First-principles data

According to r2SCAN+U, monoclinic Ni5Ta3O12 (Cc, no. 9) has a maximum magnetic moment on an individual atom of 1.70 Bohr magnetons, a Js of 0.00 T and a FM stabilisation energy against the most favourable competing order of -1 meV per magnetic atom.

At the DFT (r2SCAN) level, ZrTiNbO6 (P21/c) (remark: the magnetic order is undecided) shows a maximum magnetic moment on an individual atom of 0.42 Bohr magnetons, a Js of 0.12 T, an unsigned degree of spin polarisation at EF of 100 % and a FM stabilisation energy against the most favourable competing order of 2 meV per magnetic atom.

At the DFT (r2SCAN) level, tetragonal Sc9Co4Ga2Ge (P4/mmm, no. 123) (remark: the magnetic order is undecided) shows a maximum magnetic moment on an individual atom of 1.43 Bohr magnetons, a Js of 0.19 T, an unsigned degree of spin polarisation at EF of 50 % and a FM stabilisation energy against the most favourable competing order of 1 meV per magnetic atom.

According to r2SCAN+U, orthorhombic ferric oxide (Pbca, no. 61) has a maximum magnetic moment on an individual atom of 3.91 Bohr magnetons, a Js of 0.00 T and a FM stabilisation energy against the most favourable competing order of -233 meV per magnetic atom. As measured, Fe2O3 (α, corundum, R-3c) has an ordered moment of 5 μB (for Fe). As measured, Fe2O3 (γ) has a saturation magnetisation of 0.52 T (298 K).

At the r2SCAN+rVV10 level, monoclinic MnIn15Te7Se16Br (Cm, no. 8) (remark: the magnetic order is undecided) shows a maximum magnetic moment on an individual atom of 4.27 Bohr magnetons, a Js of 0.04 T and a FM stabilisation energy against the most favourable competing order of 0.0 meV per magnetic atom.

At the PBE0 level, monoclinic Y11ThTa3TcO28 (P2, no. 3) (remark: the magnetic order is undecided) shows a maximum magnetic moment on an individual atom of 1.78 Bohr magnetons and a Js of 0.06 T.

According to DFT (r2SCAN), orthorhombic Zr3Co4Ge4 (Immm, no. 71) has a maximum magnetic moment on an individual atom of 1.19 Bohr magnetons, a Js of 0.00 T, an unsigned degree of spin polarisation at EF of 0.00 % and a FM stabilisation energy against the most favourable competing order of -25 meV per magnetic atom.

At the DFT (r2SCAN) level, hexagonal YCo (P63/mmc, no. 194) shows a maximum magnetic moment on an individual atom of 1.60 Bohr magnetons, a Js of 0.00 T, an unsigned degree of spin polarisation at EF of 0.00 % and a FM stabilisation energy against the most favourable competing order of -32 meV per magnetic atom. Measurements on YCo (amorphous) find a saturation moment per atom of 0.3 μB (film, 4.2 K).

At the DFT (r2SCAN) level, Ti11MoSn6 (P-31m) shows a maximum magnetic moment on an individual atom of 0.90 Bohr magnetons, a Js of 0.00 T, an unsigned degree of spin polarisation at EF of 0.00 % and a FM stabilisation energy against the most favourable competing order of -15 meV per magnetic atom.

At the r2SCAN+U+rVV10 level, rhombohedral Pb2Mn3O8 (R-3m, no. 166) shows a maximum magnetic moment on an individual atom of 2.65 Bohr magnetons, a Js of 0.60 T and a FM stabilisation energy against the most favourable competing order of 2 meV per magnetic atom.

According to r2SCAN+rVV10, V6WSe10S4 (R3) (remark: the magnetic order is undecided) has a maximum magnetic moment on an individual atom of 0.94 Bohr magnetons, a Js of 0.17 T, an unsigned degree of spin polarisation at EF of 39 % and a FM stabilisation energy against the most favourable competing order of -1 meV per magnetic atom.

At the r2SCAN+U level, monoclinic NiMnSi2O6 (P21/c, no. 14) shows a maximum magnetic moment on an individual atom of 4.17 Bohr magnetons, a Js of 0.00 T and a FM stabilisation energy against the most favourable competing order of -2 meV per magnetic atom.

According to DFT (r2SCAN), La3AsN (Pnma) (remark: the magnetic order is undecided) has a maximum magnetic moment on an individual atom of 0.19 Bohr magnetons, a Js of 0.10 T and an unsigned degree of spin polarisation at EF of 17 %.

At the DFT-PBEsol level, monoclinic MnAg3In2 (Pm, no. 6) shows a maximum magnetic moment on an individual atom of 3.84 Bohr magnetons, a Js of 0.00 T, an unsigned degree of spin polarisation at EF of 0.00 % and a FM stabilisation energy against the most favourable competing order of -29 meV per magnetic atom.

At the DFT (r2SCAN) level, W4CoNi4Pt3 (Pmm2) shows a maximum magnetic moment on an individual atom of 1.25 Bohr magnetons, a Js of 0.00 T, an unsigned degree of spin polarisation at EF of 0.00 % and a FM stabilisation energy against the most favourable competing order of -32 meV per magnetic atom.

At the DFT (r2SCAN) level, LiTiTa3N5 (C2/m) (remark: the magnetic order is undecided) shows a maximum magnetic moment on an individual atom of 0.12 Bohr magnetons, a Js of 0.01 T, an unsigned degree of spin polarisation at EF of 14 % and a FM stabilisation energy against the most favourable competing order of 0.7 meV per magnetic atom.

According to r2SCAN+U, triclinic Co3V8O24 (P-1, no. 2) has a maximum magnetic moment on an individual atom of 2.96 Bohr magnetons, a Js of 0.00 T and a FM stabilisation energy against the most favourable competing order of -3 meV per magnetic atom.

According to DFT (r2SCAN), CaCu5-type ThNi5 has a maximum magnetic moment on an individual atom of 0.40 Bohr magnetons, a Js of 0.19 T, an unsigned degree of spin polarisation at EF of 49 % and a FM stabilisation energy against the most favourable competing order of 16 meV per magnetic atom.

According to DFT (r2SCAN), CuCr2Cl6 (Cm) has a maximum magnetic moment on an individual atom of 3.12 Bohr magnetons, a Js of 0.42 T, an unsigned degree of spin polarisation at EF of 100 % and a FM stabilisation energy against the most favourable competing order of 9 meV per magnetic atom.

At the DFT (r2SCAN) level, Ac4FeAl3O12 (Im-3m) shows a maximum magnetic moment on an individual atom of 3.91 Bohr magnetons, a Js of 0.00 T and a FM stabilisation energy against the most favourable competing order of -1 meV per magnetic atom.

According to DFT (r2SCAN), Ni2FeO4 (Fd-3m) has a maximum magnetic moment on an individual atom of 3.55 Bohr magnetons, a Js of 0.34 T and an unsigned degree of spin polarisation at EF of 100 %.

At the DFT (r2SCAN) level, monoclinic PbGd8O13 (P21/m, no. 11) (remark: the magnetic order is undecided) shows a maximum magnetic moment on an individual atom of 6.84 Bohr magnetons, a Js of 0.00 T and a FM stabilisation energy against the most favourable competing order of -4.3 meV per magnetic atom.

According to DFT (r2SCAN), cubic VMnCo2 (Fm-3m, no. 225) has a maximum magnetic moment on an individual atom of 3.36 Bohr magnetons, a Js of 1.45 T, an unsigned degree of spin polarisation at EF of 74 % and a FM stabilisation energy against the most favourable competing order of 110 meV per magnetic atom.

According to DFT (r2SCAN), monoclinic Na23Nb8O32 (Cm, no. 8) (remark: the magnetic order is undecided) has a maximum magnetic moment on an individual atom of 0.45 Bohr magnetons, a Js of 0.01 T and a FM stabilisation energy against the most favourable competing order of 0.0 meV per magnetic atom.